Cd2Hg2ZnSe5 (I-4m2) (-1% uniaxial strain along [001]) was studied in HSE06, where its theoretical energy gap equals 0.80 eV.
Within r2SCAN, AlAg₂NaCl₆ (R3) (+0.8% (101̄0) biaxial strain) is found to have a theoretical energy gap of 3.39 eV.